Computed values

AM05 gives PbMg4SeTe4 (No. 139) (at 4 GPa) a volume of 25.1 Å³/atom.
r2SCAN gives ScGa4AlN6 (No. 156) a hole mass (harmonic mean over directions) of 0.603 m_e.
PET-OMat-S (machine-learned potential) gives Zr3Ti3Ge2P (No. 189) (remark: without LO-TO splitting) a top optical phonon of 412 cm-1.
HSEsol gives MgPd3Cu2 (No. 164) a calculated band gap of 0.00 eV.
PBEsol gives Pb2Zn2STe3 (No. 6) a transverse speed of sound in a polycrystal of 1.629 km/s and an elastic Debye temperature of 176.3 K.
LAK gives RbYO2 (No. 194) (remark: doubtful: it includes the strain energy of another functional's geometry) an energy of formation of -3.03 eV/atom.
PBEsol predicts that Sr6Ag3AlSn2 (C2) (+2% uniaxial strain along [001], other dimensions held) has a lowest optical phonon at the zone centre (negative if imaginary) of 21.08 cm⁻¹.
MS-B86bl predicts that SrPt2Hg3 (No. 191) has a density of states within about 0.2 eV of the Fermi level of 0.392 states/eV per atom.